compound & symmetry & case & theory & surface energy per unit area [J/m2] \\
\hline
SiB4As3 & P-43m & (211) surface & r2SCAN+rVV10 & 1.77 \\